Compound & Case & Theory & Remark & Result \\
\hline
amorphous Ga-Zn oxide (Ga:Zn = 2:1) & Ga atom (bonded to 4 O; 3.22 Å from the defect) at an O vacancy holding two H (charge 0; as two H on metals; the missing O was bonded to 3 Ga; nearest metals Ga at 1.8 Å, Ga at 2.1 Å, Ga at 2.2 Å, Zn at 3.4 Å and Ga at 3.5 Å) & r2SCAN & such values missed their lab check; a learned potential made the glass & nuclear quadrupole coupling constant C_Q of ⁷¹Ga -12.4 MHz; EFG asymmetry parameter η 0.26 \\
amorphous indium gallium zinc oxide with an atomic ratio of In:Ga:Zn = 3:2:1 & Ga atom (bonded to 4 O at 1.84 to 1.88 Å), pristine, quenched model 5 & HSE06 on r²SCAN geometries & such values missed their lab check; a learned potential made the glass & nuclear quadrupole coupling constant C_Q of ⁷¹Ga 10.4 MHz \\
amorphous Ga-Zn-O with Ga:Zn = 1:1 & Ga atom (bonded to 4 O; 2.63 Å from the defect) at interstitial H (charge -1; as a hydroxyl; nearest metals Zn at 2.5 Å, Ga at 2.5 Å, Zn at 2.5 Å, Ga at 2.6 Å and Ga at 3.0 Å) & HSE06 on r²SCAN geometries & such values missed their lab check; a learned potential made the glass; metals trap two of the electrons; includes a lasting rearrangement of the glass & nuclear quadrupole coupling constant C_Q of ⁷¹Ga -10.5 MHz \\
amorphous indium gallium zinc oxide with an atomic ratio of In:Ga:Zn = 1:3:6 & Ga atom (bonded to 4 O; 3.72 Å from the defect) at an O vacancy holding one H (charge -1; as H on metal; the missing O was bonded to 1 Ga and 3 Zn; nearest metals Zn at 1.5 Å, Ga at 1.7 Å, Zn at 2.0 Å, Zn at 2.3 Å and Ga at 3.4 Å) & r2SCAN & such values missed their lab check; a learned potential made the glass; metals trap two of the electrons, and in HSE06 such forms are almost never as stable as charge +1 & nuclear quadrupole coupling constant C_Q of ⁷¹Ga 20.2 MHz; EFG asymmetry parameter η 0.44 \\
amorphous indium gallium zinc oxide with an atomic ratio of In:Ga:Zn = 1:4:1 & Ga atom (bonded to 5 O; 2.48 Å from the defect) at interstitial H (charge -1; as a hydroxyl; nearest metals Zn at 2.4 Å, Ga at 2.5 Å, In at 2.6 Å, Zn at 2.7 Å and Zn at 2.7 Å) & r2SCAN & such values missed their lab check; a learned potential made the glass; it may ionize in a larger cell; metals trap two of the electrons, and in HSE06 such forms are almost never as stable as charge +1 & nuclear quadrupole coupling constant C_Q of ⁷¹Ga -25.2 MHz; EFG asymmetry parameter η 0.41 \\
non-crystalline Ga$_{2}$O$_{3}$ & Ga atom (bonded to 4 O; 3.48 Å from the defect) at an O vacancy holding two H (charge +2; as one H on metal and a hydroxyl; the missing O was bonded to 3 Ga; nearest metals Ga at 1.7 Å, Ga at 2.1 Å, Ga at 2.9 Å, Ga at 3.3 Å and Ga at 3.4 Å) & HSE06 on r²SCAN geometries & such values missed their lab check; a learned potential made the glass & nuclear quadrupole coupling constant C_Q of ⁷¹Ga 27.1 MHz \\
amorphous In-Ga-O with In:Ga = 1:5 & Ga atom (bonded to 4 O; 3.33 Å from the defect) at an O vacancy (charge 0; the missing O was bonded to 1 In and 2 Ga; nearest metals Ga at 1.4 Å, In at 2.0 Å, Ga at 2.7 Å, Ga at 2.9 Å and Ga at 3.3 Å) & LAK on r²SCAN geometries & such values missed their lab check; a learned potential made the glass & nuclear quadrupole coupling constant C_Q of ⁷¹Ga -19.5 MHz \\
amorphous indium gallium zinc oxide with an atomic ratio of In:Ga:Zn = 5:1:3 & Ga atom (bonded to 5 O; to 4 O without the defect; 3.44 Å from the defect) at an O vacancy (charge +2; the missing O was bonded to 2 In and 2 Zn; nearest metals Zn at 1.8 Å, Zn at 2.0 Å, In at 2.4 Å, In at 2.4 Å and Ga at 3.1 Å) & r2SCAN & such values missed their lab check; a learned potential made the glass; includes a lasting rearrangement of the glass & nuclear quadrupole coupling constant C_Q of ⁷¹Ga 12.9 MHz; EFG asymmetry parameter η 0.21 \\